First-principles data

Sr3In2SnGe in #44 (at the lattice parameters of Sr3Al2SnGe) was studied in SevenNet-l3i5 (machine-learned potential) (remark: without LO-TO splitting), where its highest phonon wavenumber at q = 0 (without LO–TO splitting) equals 188 cm^-1.

Within EV93, SrGa2S4 in I422 is found to have an effective mass of electrons of 0.48 mₑ.